First-principles data

When an O atom (bonded to 1 In and 2 Ga; 2.54 Å from the defect) at an O vacancy (charge +2; the missing O was bonded to 2 Ga and 1 Zn; nearest metals Zn at 2.8 Å, Ga at 3.0 Å, Ga at 3.1 Å, Ga at 3.1 Å and Zn at 3.1 Å) in low-density a-InGaZnO4 model with ρ = 5.24 g·cm⁻³ is calculated with HSE06 on r²SCAN geometries (remark: such values missed their lab check; a learned potential made the glass; includes a lasting rearrangement of the glass), the quadrupole coupling C_Q of ¹⁷O is 4.31 MHz.